DFT results

r²SCAN + SOC run on Pt₂CoNb (Pmmn, orthorhombic) finished: MCA constant = 1.04 MJ/m³, MAE = 0.38 meV per magnetic atom
r²SCAN + SOC run on Gd₂VO₈As (I4̄m2, tetragonal) finished: MCA constant = 0.21 MJ/m³, MAE = 0.11 meV per magnetic atom
r²SCAN + SOC run on Mn₃ZrB₂ (P6/mmm, hexagonal) finished: MCA constant = 0.12 MJ/m³, MAE = 0.017 meV per magnetic atom, anisotropy field Ba = 0.30 T, magnetic hardness parameter = 0.39, theoretical maximum energy product = 165 kJ/m³
r²SCAN + SOC run on CrCu₄S₄ (I4̄2m, tetragonal) finished: MCA constant = 0.060 MJ/m³, MAE = 0.057 meV per magnetic atom
r²SCAN + SOC run on PtPd₁₂Fe₆ (R3̄, rhombohedral) finished: MCA constant = 1.55 MJ/m³, MAE = 0.44 meV per magnetic atom, anisotropy field Ba = 3.8 T, magnetic hardness parameter = 1.37, theoretical maximum energy product = 207 kJ/m³
r²SCAN + SOC run on RhMn₃Zr₄ (Pmmm, orthorhombic) finished: MCA constant = 0.25 MJ/m³, MAE = 0.076 meV per magnetic atom
r²SCAN + SOC run on Al₅NiMnHf (I4mm, tetragonal) finished: MCA constant = -0.62 MJ/m³, MAE = -0.46 meV per magnetic atom
r²SCAN + SOC run on Fe₈Zr₃Si (R3m, rhombohedral) finished: MCA constant = -0.11 MJ/m³, MAE = -0.015 meV per magnetic atom
r²SCAN + SOC run on AuFeCaP (P4/nmm, tetragonal) finished: MCA constant = 0.33 MJ/m³, MAE = 0.15 meV per magnetic atom
r²SCAN + SOC run on Cr3O8 (C2/m) finished: MCA constant = 0.058 MJ/m³, MAE = 0.050 meV per magnetic atom
r²SCAN + SOC run on Hf5CoRh4 (P4/mmm) finished: MCA constant = 0.031 MJ/m³, MAE = 0.033 meV per magnetic atom
r²SCAN + SOC run on CuLaON (P4/nmm, tetragonal) finished: MCA constant = 0.99 MJ/m³, MAE = 0.36 meV per magnetic atom, anisotropy field Ba = 12 T, magnetic hardness parameter = 5.51, theoretical maximum energy product = 8 kJ/m³
r²SCAN + SOC run on CrMo2S4 (C2/c) finished: MCA constant = 0.18 MJ/m³, MAE = 0.13 meV per magnetic atom
r²SCAN + SOC run on Zn₂Pd₆Ni (P4₂/mnm, tetragonal) finished: MCA constant = -0.044 MJ/m³, MAE = -0.035 meV per magnetic atom
r²SCAN + SOC run on SnNi₁₄Nb (P4/mmm, tetragonal) finished: MCA constant = 0.022 MJ/m³, MAE = 0.0063 meV per magnetic atom
r²SCAN + SOC run on ZnCo₂ (I4/mmm, tetragonal) finished: MCA constant = -2.25 MJ/m³, MAE = -0.25 meV per magnetic atom